According to r²SCAN, interstitial B at the coincidence interface of Si-terminated CoSi2(111) with Ru(0001) (one solute atom per 0.86 nm², matched at 7:13 surface cells, rotated by 5.2°, Ru strained by 2% and 2%) (remark: not checked against measurements; an idealized interface, with no sites tried inside the Ru; it's nearly two separate defects in one place; it has slipped into the other material's first layer) has a segregation energy from its most stable form, which pushes one Co off its site into an interstice, in bulk CoSi2 (negative if bound) (most stable site) of -1.12 eV.